formula, symmetry, method, remark, "energy of mixing ΔE_mix (reference states: Sc₂Zr₃Co₂ and Sc₂Hf₃Co₂, both in space group C2/m) [meV/atom]"
Sc2HfZr2Co2, P1, HSE06, doubtful: it includes the strain energy of another functional's geometry, 0.892